r2SCAN gives a substitutional Sn impurity at the Si site in β-Si₃N₄ (q = 0) (remark: such values missed their lab check) an initial-state N 1s core-level binding-energy shift relative to the perfect crystal (single atom 2.0 Å from the defect center, lower value of the 2 inequivalent sites at that distance) of -0.20 eV, an initial-state ΔEB(N 1s) w.r.t. perfect crystal (avg. of 3 atoms at r = 2.0 Å from defect center, higher-valued of 2 site types at this r) of -0.12 eV, an initial-state N 1s BE shift vs. pristine bulk (one atom, 3.0 Å from defect center) of 0.34 eV, an initial-state N 1s BE shift vs. pristine bulk (one atom, 3.3 Å from defect center) of 0.18 eV and an initial-state chemical shift of the N 1s binding energy with respect to the defect-free host, averaged over 2 atoms located 3.4 Å from the center of the defect of 0.15 eV.